Calculated properties

HSE predicts that W adatom on a freestanding 2H-MoTe2 monolayer (remark: the same atoms are lower as another defect; such sites, shapes and spins missed their lab check) has a total magnetic moment (spin only) in charge state +1 of 5 μ_B, a shortest W–Te interatomic distance at charge +1 of 2.64 Å, a Δz of W above the outermost atomic plane (q = +1) of 1.43 Å, a Bader charge on W (q = +1) of 0.52 e, a total magnetic moment (spin only) in charge state 0 of 6 μ_B and a shortest W–Te interatomic distance at charge 0 of 2.72 Å.
HSE gives an adatom of H on free-standing monolayer MoSi2N4 (remark: a carrier spreads over the cell; such sites, shapes and spins missed their lab check) a total magnetic moment (spin only) in charge state 0 of 1 μ_B, a shortest H–N interatomic distance at charge 0 of 1.02 Å, a Δz of H above the outermost atomic plane (q = 0) of 1.08 Å and a Bader charge on H (q = 0) of 0.44 e.
HSE predicts that an O vacancy near the interface of amorphous SiO2 on amorphous InGaZnO4 (model 2) (3.0 Å into the amorphous SiO2 from interface 2, at a site bonded to 2 Si) (remark: one site in one model) has a total spin magnetisation in charge state +1 of 1 μ_B, a smallest Si-Si interatomic distance across the vacant site (charge state +1) of 2.93 Å and a largest atomic Hirshfeld spin population, on Si, charge state +1 of 0.57 μ_B.
HSE gives near-interfacial V_O in an amorphous HfO2/InGaZn4O7 bilayer, both layers amorphous (6.6 Å into the amorphous InGaZn4O7 from interface 2, at a site bonded to 1 Ga + 1 In + 2 Zn) (remark: one site in one model) a total spin magnetisation in charge state +2 of 0.00 μ_B and a shortest distance between neighboring atoms across the vacancy, Zn-In, charge state +2 of 3.52 Å.
HSE predicts that a near-interface N vacancy in SiO2/Si3N4 (1.1 Å into the amorphous Si3N4 from interface 2, at a site bonded to 3 Si) (remark: one site in one model; the defect moves or rebonds away from this site) has a total spin magnetisation in charge state +1 of 0.00 μ_B and a smallest Si-Si interatomic distance across the vacant site (charge state +1) of 2.77 Å.
HSE predicts that O vacancy with added H near the amorphous HfO2/amorphous In2O3 interface (0.6 Å into the amorphous In2O3 from interface 1) (remark: one site in one model; the passivant doesn't stay bonded at the defect) has a total spin magnetisation in charge state +3 of 0.00 μ_B, a shortest bond length of the H atom, to O, charge state +3 of 0.978 Å and an IAO charge of the H atom, charge state +3 of 0.39 e.
HSE gives a single V atom substituted for W in free-standing monolayer 2H-WSe2 (remark: such sites, shapes and spins missed their lab check) a total magnetic moment (spin only) in charge state +1 of 2 μ_B, a shortest V–Se interatomic distance at charge +1 of 2.48 Å, a Bader charge on V (q = +1) of 1.30 e, a total magnetic moment (spin only) in charge state 0 of 1 μ_B, a shortest V–Se interatomic distance at charge 0 of 2.45 Å and a Bader charge on V (q = 0) of 1.30 e.
HSE predicts that an O vacancy with 2 N in place of 2 O beside it near the interface of amorphous Al2O3 on amorphous InGa3Zn2O8 (0.7 Å into the amorphous Al2O3 from interface 1) (remark: one site in one model) has a total spin magnetisation in charge state +3 of 1 μ_B and a largest atomic Hirshfeld spin population, on N, charge state +3 of 0.54 μ_B.